Task: estimate the HSE06 with spin–orbit coupling result for holes in NaInSi2O6 (space group C2/c).
Answer: peak thermoelectric power factor per relaxation time at 300 K 11 ×10¹⁰ W/(m K² s), peak thermoelectric power factor per relaxation time at 600 K 17 ×10¹⁰ W/(m K² s) and peak thermoelectric power factor per relaxation time at 900 K 19 ×10¹⁰ W/(m K² s)

Q: What does r2SCAN give for Mg2CuO3 (space group C2/m) (calculated at 600 K)?
A: The 3rd-order/2nd-order force ratio in percent for thermal displacements with classical statistics is 22, the percent of heat-carrying phonon scattering due to four-phonon processes is 17 and the percentage of lattice thermal conductivity from wave-like tunnelling is 9.